Q: What does r2SCAN meta-GGA give for Cu3Al on amorphous Al2O3 (remark: a learned potential made the glass)?
A: The separated-electrode WF is 4.31 eV and the unrelaxed W_sep is 1.23 J m-2.

Q: What does r2SCAN meta-GGA give for Al2O3 with a MoTi overlayer (remark: a learned potential made the glass)?
A: The separated-electrode WF is 3.68 eV and the unrelaxed W_sep is 2.92 J m-2.

Task: estimate the r2SCAN meta-GGA result for HfO2 with a CrSc overlayer (remark: a learned potential made the glass).
Answer: separated-electrode WF 3.16 eV and unrelaxed W_sep 3.58 J m-2

Task: estimate the r2SCAN meta-GGA result for HfO2 with a CoSi3 overlayer (remark: a learned potential made the glass).
Answer: separated-electrode WF 4.79 eV and unrelaxed W_sep 1.81 J m-2

Q: What does r2SCAN meta-GGA give for Al2O3 with a Ru overlayer (remark: a learned potential made the glass)?
A: The separated-electrode WF is 4.49 eV and the unrelaxed W_sep is 1.60 J m-2.

Q: What does r2SCAN meta-GGA give for ZrO2 with a BaCu overlayer (remark: a learned potential made the glass)?
A: The separated-electrode WF is 2.34 eV and the unrelaxed W_sep is 2.53 J m-2.

Q: What does r2SCAN meta-GGA give for ZrO2 with a CuMg overlayer (remark: a learned potential made the glass)?
A: The separated-electrode WF is 3.47 eV and the unrelaxed W_sep is 1.97 J m-2.

Q: What does r2SCAN meta-GGA give for In on amorphous Al2O3 (remark: a learned potential made the glass)?
A: The separated-electrode WF is 3.88 eV and the unrelaxed W_sep is 0.400 J m-2.